First-principles data

Task: estimate the r2SCAN result for tetragonal Bi2Sr2Ba2S in I4/mmm, #139.
Answer: electron effective mass 0.26 m_e

Task: estimate the rVV10 result for a two-dimensional crystal of monoclinic Pb2CaO2Cl2 in C2/m, #12 (number of layers: 1).
Answer: electron effective mass 0.43 m_e

Q: What does r2SCAN give for tetragonal InBN2 in I-42d, #122?
A: The electron effective mass is 0.32 m_e.

Task: estimate the r²SCAN+D3(BJ) result for ZrSe2 in P63mc.
Answer: electron effective mass 0.60 m_e